Relaxed structures from a DFT study of interstitial O near the interface of amorphous Al2O3 on amorphous In3GaZn2O8

They can include metastable forms and reference structures, such as a clean host or a free molecule. Learned potentials proposed many of the starting structures, and made any amorphous part.

A periodic cell (Al104Ga20In60O317Zn40), relaxed in HSE06:
541
Lattice="11 11 0 -11 11 0 0 0 26.1985" pbc="T T T"
O -3.433 9.458 0.23
O 0.355 10.085 0.193
O 0.333 21.082 0.212
O 7.513 9.402 0.294
O -1.105 15.807 0.341
In -2.722 3.488 0.413
In -2.815 14.668 0.491
In 2.601 3.704 0.599
O 5.519 7.112 0.58
O -5.438 7.189 0.617
In 2.649 14.732 0.619
Zn -4.06 11.249 0.678
Zn -7.404 11.327 0.715
Zn 6.882 11.164 0.804
Zn 3.591 11.361 0.757
Ga -5.301 16.18 0.894
In 3.482 7.459 0.982
O -5.272 14.113 1.026
O -1.695 5.117 1.051
Ga -5.2 5.319 1.054
O 1.372 7.717 1.104
In -1.596 9.095 1.071
O 6.066 14.158 1.142
In 3.48 18.442 1.063
O 1.334 18.753 1.138
In -1.599 20.07 1.061
O 3.834 5.227 1.41
In 0.152 6.014 1.382
O 3.95 16.195 1.438
In 0.238 16.969 1.394
Zn 0.098 2.418 1.61
Zn 0.002 13.524 1.57
O -1.772 2.22 1.735
O -7.704 9.677 1.726
O 3.298 9.674 1.735
O -1.858 13.285 1.706
Zn -9.636 9.714 1.935
Zn 1.358 9.746 1.928
O -7.735 12.996 1.895
O 3.353 13.039 1.927
O -3.744 16.053 1.868
O 1.092 3.983 2.261
O 1.104 14.972 2.305
O -1.426 18.376 2.295
O -1.425 7.468 2.384
O -5.074 11.025 2.371
O 5.852 11.109 2.49
O 0.89 11.83 2.546
O 8.865 10.421 2.623
O -2.075 10.464 2.597
O -10.123 11.791 2.594
Zn -2.454 5.725 2.735
In -5.589 12.994 2.677
O -4.387 5.676 2.75
In 5.388 13.154 2.784
Zn -2.542 16.884 3.003
O -7.068 7.271 3.125
O 4.044 7.444 3.097
Zn 4.087 4.826 3.376
O 5.115 6.522 3.378
Zn 4.135 16.176 3.421
In -6.699 9.428 3.545
In 4.362 9.656 3.538
Ga -0.612 11.107 3.481
Ga 10.351 11.083 3.473
Ga -8.614 12.529 3.487
Ga 2.341 12.597 3.461
Zn -2.12 13.691 3.536
Zn -2.08 2.704 3.556
O 0.698 6.521 3.62
O 0.326 9.457 3.637
O 0.619 17.494 3.616
O 0.259 20.421 3.627
O -3.809 12.892 3.932
O 7.189 12.969 3.954
O -1.525 15.466 4.03
O -1.487 4.478 4.054
Ga -0.7 7.742 4.098
In -3.699 10.669 4.129
O -6.236 14.264 4.129
Ga -0.743 18.735 4.052
O -4.839 8.917 4.223
In 7.324 10.755 4.232
O 4.786 14.533 4.198
In 0.704 4.444 4.288
O -7.462 11.31 4.284
O 3.514 11.418 4.333
In 0.67 15.432 4.327
Zn 2.356 18.102 4.284
Zn 2.428 7.067 4.381
O 6.102 9.083 4.435
O -1 1.414 4.64
In -4.507 6.891 4.576
O -0.927 12.471 4.62
O 2.78 5.223 4.82
O 2.688 16.274 4.847
O -2.483 18.042 4.758
O 1.777 2.572 4.897
O 1.791 13.602 4.9
O -2.382 7.141 4.968
In 6.41 7.108 4.979
O -8.056 8.696 5.224
O 3.025 8.686 5.228
Zn 1.263 9.495 5.381
Zn 1.182 20.46 5.39
O -2.179 10.167 5.607
In -4.71 13.812 5.59
In 6.352 13.915 5.631
O -4.065 5.016 5.693
O 8.811 10.148 5.703
O -4.2 16.012 5.682
O -0.108 8.118 5.892
O -0.211 19.07 5.865
Zn -6.679 11.514 6.041
O -4.66 11.5 5.988
In -1.959 4.955 6.081
Zn 4.368 11.566 6.076
O 6.407 11.586 6.06
In -2.059 15.918 6.056
O -5.825 6.91 6.224
In 3.14 14.904 6.234
In 3.022 3.903 6.342
O 0.244 4.883 6.286
O 0.095 15.841 6.307
Zn 1.15 1.576 6.527
In -1.834 12.042 6.472
In 9.164 12.044 6.546
Zn 1.179 12.598 6.521
O 5.193 6.993 6.608
O -6.518 13.415 6.622
O 4.552 13.442 6.634
O -2.903 13.943 6.73
O -2.856 2.968 6.779
In -2.089 8.394 6.8
O -9.893 10.642 6.869
O 1.219 10.661 6.872
Zn 0.374 17.564 7.029
In -2.037 19.473 6.986
Zn 0.417 6.607 7.079
In -7.089 8.232 7.088
In 3.855 8.358 7.216
Zn -5.109 5.485 7.306
Zn -5.168 16.351 7.382
O -0.402 2.117 7.466
O -0.391 13.015 7.495
O -1.593 6.403 7.635
O -6.677 10.262 7.584
O 4.334 10.37 7.646
O -1.747 17.41 7.576
O 2.113 2.751 7.817
O 2.138 13.836 7.751
O 1.786 18.739 7.835
O 1.798 7.806 7.901
O -3.803 8.708 7.923
O 7.194 8.786 8.032
In -4.547 10.729 7.976
O 4.121 4.674 8.148
In 6.462 10.8 8.054
O 4.185 15.74 8.081
Ga 0.93 9.509 8.244
Ga 0.963 20.449 8.228
O -2.635 11.55 8.384
O 8.395 11.577 8.477
In -6.984 13.474 8.723
In 4.014 13.571 8.714
O -0.814 9.162 8.807
O -0.784 20.062 8.76
O -4.152 4.856 8.917
O -5.04 12.675 8.934
In -3.218 13.74 8.851
In 7.783 13.808 8.874
O 5.968 12.751 8.96
O -4.196 15.741 8.969
In 0.369 14.017 9.099
In 0.36 2.973 9.152
O -6.603 7.973 9.176
Zn -2.401 16.582 9.231
Zn -2.328 5.601 9.255
O 4.33 8.137 9.33
O -1.565 14.841 9.675
O -1.56 3.841 9.753
In -4.426 8.106 9.815
O -9.149 9.593 9.836
In -7.004 10.036 9.844
Zn 2.249 18.483 9.797
Zn 2.28 7.564 9.867
In 6.527 8.186 9.921
O 1.821 9.701 9.855
In 3.964 10.178 9.929
O -7.686 11.979 9.975
O 3.269 12.129 10.027
In 4.798 16.249 10.037
In 4.788 5.17 10.109
O -4.894 10.121 10.139
O 6.09 10.229 10.22
In -1.738 11.079 10.181
O -0.079 1.238 10.305
In 9.227 11.14 10.313
O -0.149 12.334 10.347
Ga -0.869 19.039 10.347
O 1.774 3.774 10.427
O -2.489 7.202 10.406
Ga -0.851 8.079 10.361
O 1.806 14.768 10.382
O -2.52 18.187 10.39
O 0.502 17.894 10.621
O 0.528 6.948 10.657
Zn -9.424 11.401 10.67
Zn 1.498 11.468 10.689
O -6.424 14.218 10.739
O 4.612 14.306 10.719
Zn -5.052 12.618 10.937
O -3.037 12.666 10.878
O 7.954 12.731 10.948
Zn 5.944 12.715 10.963
O 3.19 6.317 11.073
O -5.003 6.53 11.129
O 5.978 6.513 11.132
O 3.191 17.332 11.05
O -1.169 9.533 11.536
O -1.184 20.506 11.515
Ga -8.058 13.832 11.605
Ga 2.973 13.801 11.56
In 1.408 16.324 11.844
In -1.829 3.035 11.947
In 1.386 5.353 11.874
In -1.783 13.953 11.864
O -7.274 9.518 12.015
O 3.707 9.571 12.049
Zn -3.155 17.389 12.137
Zn -3.171 6.463 12.169
In -6.527 7.473 12.306
In 4.456 7.508 12.291
O -8.908 12.35 12.308
O 2.086 12.347 12.325
O -0.166 14.994 12.408
O -0.178 4.021 12.475
O -3.074 15.525 12.58
O -3.075 4.603 12.657
O 6.212 8.57 12.689
O -5.645 12.196 12.703
O 5.322 12.253 12.712
O -4.792 8.525 12.766
Zn -5.493 10.313 12.842
Zn 5.507 10.362 12.811
O 2.896 15.129 12.838
O 2.881 4.159 12.866
O -0.986 1.412 13.298
Ga -1.091 8.993 13.325
O -0.984 12.411 13.312
Ga -1.1 19.961 13.308
O -2.312 7.609 13.522
O -2.338 18.588 13.486
Ga 0.835 1.449 13.609
Ga 0.831 12.455 13.617
In -8.549 9.431 13.654
In 2.451 9.475 13.692
O 0.604 19.384 13.727
O 0.611 8.41 13.758
O 0.867 5.699 14.025
O 3.402 7.556 14.017
O 0.862 16.685 13.978
O 3.383 18.505 14.01
Al -0.06 15.228 14.132
Al -0.041 4.237 14.204
Ga -5.095 13.028 14.218
Ga 5.888 13.063 14.231
O -5.327 14.871 14.233
Al -3.508 4.237 14.324
O 5.662 14.903 14.282
Al -3.484 15.21 14.27
Zn 3.849 4.465 14.399
O 7.704 13.434 14.449
Zn 3.813 15.472 14.397
O -3.294 13.414 14.461
In -3.883 8.511 14.629
In 7.098 8.51 14.583
O -9.656 10.951 14.551
O 1.341 10.983 14.6
O -4.643 10.46 14.707
O 6.339 10.461 14.68
O 0.934 13.909 14.729
O 0.936 2.884 14.751
O -1.587 9.949 14.848
O 9.41 9.943 14.814
Al 0.728 18.088 14.94
Al 0.73 7.115 14.968
O -1.582 15.512 14.974
O -1.553 4.493 15.1
In -1.864 12.092 15.223
In 9.137 12.092 15.212
O -3.741 16.702 15.335
O -3.727 5.705 15.395
O -7.957 9.364 15.715
O 3.047 9.397 15.751
O -0.823 18.26 15.835
O 4.042 5.779 15.911
O -0.807 7.274 15.882
Al -7.388 7.616 15.862
Al 3.626 7.643 15.865
O 5.608 7.688 15.941
O -5.744 12.573 15.941
O 5.24 12.579 15.944
O 4.026 16.764 15.929
Al -2.045 16.961 15.921
Al -2.04 5.988 15.992
O -5.398 7.67 15.958
O 1.912 6.891 16.221
O 1.89 17.864 16.212
O 3.013 3.536 16.284
Al -1.249 8.981 16.331
Al -9.187 10.521 16.26
Al 1.809 10.546 16.305
Al -4.847 11.068 16.326
Al 6.139 11.068 16.298
O 2.998 14.529 16.289
Al -1.252 19.966 16.294
Al -5.257 5.851 16.416
Al 5.762 5.862 16.392
Al 1.222 2.649 16.521
Al 1.207 13.658 16.487
O -2.935 8.465 16.637
O 8.057 8.496 16.605
O -0.622 2.073 16.685
Al 2.371 5.202 16.696
O -0.622 13.086 16.668
Al 2.347 16.188 16.726
O -3.161 11.404 16.806
O 7.818 11.424 16.78
O -8.948 12.141 16.862
O 2.024 12.169 16.919
O 0.272 20.72 16.922
O 0.642 4.335 17.017
O 0.269 9.743 16.963
Al -6.458 13.876 16.957
Al 4.523 13.872 16.977
O 0.636 15.316 17.039
O -5.263 15.189 17.215
O 5.718 15.182 17.242
Al -1.236 3.605 17.365
O -5.521 9.839 17.397
O 5.483 9.854 17.392
Al -1.215 14.588 17.418
Al -4.485 8.269 17.5
Al 6.524 8.285 17.483
O -2.116 16.161 17.496
O -2.118 5.188 17.569
O -2.956 13.893 17.831
O 8.032 13.909 17.812
O -7.179 7.746 17.862
O 3.832 7.767 17.86
O -4.378 17.421 17.947
O -4.401 6.407 17.978
Al -3.75 4.474 18.125
Al -3.729 15.465 18.095
O -8.431 10.261 18.195
O 2.567 10.283 18.23
Al -6.94 9.401 18.334
Al 4.063 9.423 18.333
Al 7.896 12.255 18.335
O 2.524 5.322 18.446
Al -3.085 12.243 18.358
O -6.808 13.042 18.444
O 4.182 13.047 18.474
O 2.523 16.306 18.477
Al 0.816 9.658 18.704
Al -8.469 12.141 18.693
Al 0.816 20.629 18.662
O 1.414 2.591 18.763
Al 2.516 12.163 18.751
Al 2.677 6.985 18.94
O 1.419 13.608 18.874
Al 2.686 17.969 18.967
Al 1.075 4.396 19.066
O -4.544 11.62 19.143
Al 1.091 15.39 19.145
O -0.803 3.52 19.162
O 1.304 8.03 19.166
O -4.209 8.549 19.245
O 6.8 8.56 19.235
O 6.45 11.637 19.156
O -0.815 14.52 19.202
O 1.311 19.017 19.162
O -0.862 9.134 19.3
O 9.31 11.907 19.342
O -0.864 20.109 19.265
O 0.017 5.787 19.434
O -1.676 11.924 19.384
O 0.015 16.78 19.439
Al -0.131 1.87 19.501
O -10.237 11.224 19.535
O 0.773 11.25 19.595
Al -0.123 12.895 19.596
Al -3.813 6.826 19.703
Al -3.804 17.828 19.678
O -3.509 15.768 19.847
O -3.519 4.762 19.878
Al -1.586 5.069 19.935
Al -0.365 7.469 19.907
Al -0.352 18.461 19.918
O -2.101 6.836 20.027
Al -5.942 12.559 19.951
Al 5.052 12.564 19.981
Al -1.58 16.07 19.971
O -2.097 17.835 20.038
O -6.507 9.37 20.119
O 4.506 9.392 20.119
Al 9.46 10.38 20.241
Al -4.651 10.007 20.278
Al 6.35 10.022 20.27
Al -1.536 10.399 20.285
O -7.679 11.896 20.369
O 3.34 11.899 20.421
O 3.407 6.809 20.532
O 3.411 17.788 20.558
O 5.902 6.408 20.835
O 1.797 4.347 20.882
O -5.094 6.407 20.876
O -5.107 13.843 20.943
O 7.947 10.241 21.039
O 5.896 13.856 20.972
O 1.769 15.364 20.982
O -3.058 10.24 21.051
O 0.406 1.925 21.238
Al -6.197 7.792 21.28
Al 4.809 7.792 21.257
O -5.476 11.374 21.345
O 0.417 12.956 21.333
Al -4.884 15.644 21.277
Al 6.111 15.659 21.332
Al -7.243 10.501 21.449
Al -10.079 11.213 21.444
O 5.553 11.384 21.384
O -8.957 9.844 21.527
Al 3.761 10.484 21.49
Al 0.925 11.242 21.502
O -1.186 4.663 21.62
Al 2.913 5.526 21.622
O 0.117 7.455 21.617
O 2.031 9.862 21.553
O -1.159 15.643 21.632
O 0.146 18.445 21.621
O 10.378 10.427 21.722
Al 2.922 16.525 21.682
O -0.623 10.464 21.766
O -4.85 8.805 21.929
O 6.146 8.81 21.937
Al 1.325 3.121 22.055
O 4.33 4.596 22.172
Al 1.282 14.169 22.211
O 4.346 15.588 22.223
Al -4.508 12.649 22.291
Al 6.501 12.694 22.289
Al 1.653 8.194 22.374
Al 1.679 19.181 22.385
Al 0.086 5.784 22.509
O 3.603 8.34 22.528
O -7.39 8.295 22.569
Al -3.481 9.603 22.641
Al 7.528 9.599 22.622
Al 0.11 16.771 22.56
O -2.865 13.265 22.651
O 8.159 13.305 22.68
O -3.841 4.86 22.841
O 1.865 6.344 22.784
O -3.829 15.863 22.758
O 1.885 17.359 22.832
O -8.283 13.408 22.928
Al -2.207 15.059 22.927
Al -2.198 4.111 22.968
O 2.724 13.461 23.046
O 0.617 4.069 23.317
O -7.075 10.916 23.254
O 3.95 10.941 23.305
O -10.03 11.447 23.402
Al -6.901 14.383 23.436
Al -0.586 21.005 23.413
O -2.058 8.943 23.477
Al -0.595 10.059 23.461
O -4.064 11.071 23.515
O 7.016 11.094 23.546
O 0.993 11.447 23.455
Al 4.142 14.4 23.524
O 0.587 15.138 23.456
O -2.071 19.917 23.455
O -5.473 13.364 23.626
O 5.578 13.359 23.682
O -1.201 16.945 23.749
O -1.202 5.916 23.756
O 0.693 8.835 23.843
Al -8.392 11.874 23.836
O 0.724 19.844 23.85
Al 2.623 11.897 23.889
O 4.994 6.497 24.015
O -6.02 6.43 24.102
Al 4.123 7.956 24.145
Al -4.467 5.768 24.249
Al -6.897 7.893 24.195
Al 8.533 12.511 24.242
Al -4.491 16.74 24.158
Al -5.646 10.78 24.292
Al 5.4 10.822 24.324
Al -2.401 12.663 24.296
Al -1.776 7.413 24.398
Al -1.799 18.4 24.401
O -1.703 14.349 24.507
O -1.67 3.368 24.591
O 9.806 11.318 24.555
O -1.193 11.378 24.594
O -3.469 7.131 24.825
O -5.654 9.086 24.79
O 5.372 9.111 24.797
O -3.483 18.067 24.84
Al 0.063 3.839 24.95
O -7.08 14.37 25.202
Al -0.066 15.088 25.166
Al 0.505 0.598 25.336
O 2.792 8.097 25.279
O 4.077 14.365 25.307
O 2.79 19.066 25.337
Al 0.499 11.694 25.374
O -4.536 15.507 25.421
O -8.683 11.612 25.512
Al -5.346 13.581 25.496
O -4.371 4.643 25.614
Al 0.988 8.448 25.593
O 2.326 11.676 25.568
O 7.468 12.771 25.644
Al 5.713 13.559 25.593
Al 0.99 19.423 25.607
O -3.558 12.843 25.653
O 0.43 2.317 25.845
O -0.756 7.787 25.788
Al -4.482 8.224 25.799
Al 6.501 8.164 25.794
O -5.839 11.735 25.769
O 5.202 11.733 25.846
O -0.776 18.828 25.757
O 0.437 13.412 25.863
O 1.336 16.04 25.947
O 1.029 4.919 25.956
